crystal, space group, system, method, result, lab value
Al3B3N3P2Sb, P31m, +0.75% isotropic strain within the (0001) plane, DFT (PBEsol), onset of strong absorption (10 per μm) 2.431 eV; reflectance at 589 nm 30.02 %; refractive index at 589 nm 3.420; extinction coefficient at 589 nm 0.108; refractive index at 193 nm 2.762; extinction coefficient at 193 nm 2.018, -
lithium arsenate, P-43n, +3% isotropic strain within the (001) plane, LAK, onset of strong absorption (10 per μm) 5.839 eV; reflectance at 589 nm 6.615 %; refractive index at 589 nm 1.692; extinction coefficient at 589 nm 0.000; refractive index at 193 nm 2.033; extinction coefficient at 193 nm 0.267, -
HInO3Se, P-1, -, r2SCAN meta-GGA, onset of strong absorption (10 per μm) 3.920 eV; reflectance at 589 nm 12.77 %; refractive index at 589 nm 2.112; extinction coefficient at 589 nm 0.000; refractive index at 193 nm 2.278; extinction coefficient at 193 nm 1.016, -
anatase titanium dioxide, I41/amd, "ε = -1.5% along [100], all other strain components zero", DFT (PBEsol), onset of strong absorption (10 per μm) 3.117 eV; refractive index at 589 nm 2.751; extinction coefficient at 589 nm 0.000; refractive index at 193 nm 2.123, "unstrained TiO2 (anatase, I41/amd): refractive index 2.6 (at 589 nm, single value)"
F6Fr2Pt, Fm-3m, -, MN12-SX, onset of strong absorption (10 per μm) 7.716 eV; reflectance at 589 nm 4.527 %; refractive index at 589 nm 1.540; extinction coefficient at 589 nm 0.000; refractive index at 193 nm 1.722; extinction coefficient at 193 nm 0.000, -
LaO6RuSr2, P-1, -, HSE06 hybrid DFT, onset of strong absorption (10 per μm) 3.899 eV; reflectance at 589 nm 15.54 %; refractive index at 589 nm 2.301; extinction coefficient at 589 nm 0.000; refractive index at 193 nm 2.605; extinction coefficient at 193 nm 0.288, -
CaCdMo2O8, I-4, -, HSE06 hybrid DFT, onset of strong absorption (10 per μm) 5.058 eV; reflectance at 589 nm 13.59 %; refractive index at 589 nm 2.168; extinction coefficient at 589 nm 0.000; refractive index at 193 nm 1.936; extinction coefficient at 193 nm 1.167, -
Ba2CdF2Se2, P-4m2, strained +3.6% in shear between [100] and [001], Hartree-Fock, onset of strong absorption (10 per μm) 9.714 eV; reflectance at 589 nm 6.859 %; refractive index at 589 nm 1.710; extinction coefficient at 589 nm 0.000; refractive index at 193 nm 1.848; extinction coefficient at 193 nm 0.000, -
Sr2MgMoO6, P-1, -, r2SCAN meta-GGA, onset of strong absorption (10 per μm) 3.205 eV; reflectance at 589 nm 17.80 %; refractive index at 589 nm 2.460; extinction coefficient at 589 nm 0.000; refractive index at 193 nm 1.639; extinction coefficient at 193 nm 0.071, -
O6PtSr2Ti, Fm-3m, -, DFT (PBEsol), onset of strong absorption (10 per μm) 2.696 eV; refractive index at 589 nm 2.857; extinction coefficient at 589 nm 0.079; refractive index at 193 nm 1.780; extinction coefficient at 193 nm 1.274, -
Bi2O6PbSr, R3, at the lattice parameters of SrBi2TiO6, DFT (PBEsol), onset of strong absorption (10 per μm) 2.097 eV; reflectance at 589 nm 27.15 %; refractive index at 589 nm 3.090; extinction coefficient at 589 nm 0.488; refractive index at 193 nm 1.888; extinction coefficient at 193 nm 1.540, -
lead scandium niobate, C2/m, -, DFT (PBEsol), onset of strong absorption (10 per μm) 3.194 eV; reflectance at 589 nm 24.80 %; refractive index at 589 nm 2.984; extinction coefficient at 589 nm 0.000; refractive index at 193 nm 2.345; extinction coefficient at 193 nm 2.113, -